First-principles data

compound, symmetry, system, functional, result, experiment
monoclinic indium aluminum nitride InAl3N4, Cm, -, a fit to the RPA's screening (on r2SCAN's bands), inverse screening length 1.38 Å⁻¹, -
rhombohedral NiHg2TeO6, R-3, neutral missing O atom (VO), r2SCAN, change in total cell magnetization due to one vacancy 0.00 μB, -
W5Si3-type pentavanadium trisilicide, -, -, r2SCAN, formation energy per atom -0.6 eV atom⁻¹, "formation enthalpy = -115 kcal/mol (tetragonal, 298 K)"
monoclinic gallium tin oxide Ga2Sn2O7, P2_1/c, -, DD-r2SCANH with spin-orbit coupling, theoretical band-gap energy 4.6 eV, -